Simulation summary

Crystal  Space group  Case  Theory  Remark  Result  experimental value
ordered Sc₀.₆Al₀.₄N  Immm, #71  -  PET-OMat-S (machine-learned potential)  -  formation energy -1.56 eV per atom  -
zinc-blende AlP  F-43m, #216  substitutional Cd on the Al site (Cd_Al), on 1 of 16 sublattice sites  PET-OMAD-S+D3(BJ) (machine-learned potential)  -  substitution energy 1.77 eV  -
SrBiO₂Br  Cmcm, #63  -  r²SCAN  -  theoretical band gap 3.64 eV  -
fcc Ir  Fm-3m, #225  Pt at a substitutional site (Pt_Ir), on 1 of 27 sublattice sites  WC  -  density of states within about 0.4 eV of the Fermi level 0.896 states/eV per atom  -
Si3Ge3N8  Pm  In substituting for Ge (site 2 of 3), 1 in 6  GGA-PBEsol  -  lattice constant a 7.960 Å; lattice constant b 3.024 Å; lattice constant c 7.863 Å; mean distance from the doped site to its 4 nearest neighbours 2.023 Å; change in volume per atom 3.287 %  -
PdPtCd₄Mg₂  Pmm2, #25  -  r²SCAN  -  density of states within about 0.4 eV of the Fermi level 0.353 states/eV per atom  -
Cs₂PbSnBr₆  P4/mmm, #123  -  GGA-PBEsol  -  lattice constant a 8.224 Å; lattice constant c 5.835 Å; density 4.507 g/cm³; mean distance to the nearest neighbour 3.136 Å; mean distance from Br to its 2 nearest neighbours 2.911 Å  -
WNbO₄  Cmmm, #65  (010) slab, 7.0 Å thick film  GGA-PBEsol  -  mean distance to the nearest neighbour 1.949 Å; distance between the film's outermost nuclei 6.877 Å; shortest distance between two atoms 1.882 Å  -
Al4BiAs2Sb  R3m  (11-20) surface, 10.7 Å film  GGA-PBE  -  mean distance to the nearest neighbour 2.533 Å; distance between the film's outermost nuclei 9.639 Å; shortest distance between two atoms 2.444 Å  -
KSb  P2₁/c, #14  (010) slab, 14.2 Å thick film  GGA-PBE  -  theoretical band gap 0.00 eV  bulk KSb (P21/c): band gap 0.9 eV
Ga₂ScN₃  Cm, #8  -  MACE-MPA-0 (machine-learned potential)  -  shear modulus (Hill average) 61.01 GPa; Young's modulus (Hill average) 158.3 GPa; highest zone-centre vibration of the computed cell 645.4 cm⁻¹; Poisson's ratio (Hill average) 0.297; longitudinal speed of sound in a polycrystal 6.504 km/s; transverse speed of sound in a polycrystal 3.494 km/s  -
MoReSn₂S₈  P3m1, #156  neutral vacant S site (Va_S) (site 7 of 8), supercell size: 36 atoms  PBE+D3(BJ)  -  density of states within about 0.4 eV of the Fermi level 0.326 states/eV per atom  -
ordered PdTe₀.₅Se₀.₅  P-6m2, #187  -  GGA-PBE  doubtful: it includes the strain energy of another functional's geometry  energy of mixing from PdSe and PdTe in the P63/mmc structure 16.39 meV/atom  -
In4NP3  R3m  (11-20) surface, 6.1 Å film  GGA-PBE  -  surface energy 0.56 J/m²  -
VSi₃C₄  P3m1, #156  (11-20) slab, 7.8 Å thick film  GGA-PBE  -  largest spin moment on one atom 0.218 μB  -
SrSnO2  P21/m  (010) surface, 6.6 Å film  GGA-PBEsol  -  electron affinity 1.85 eV  -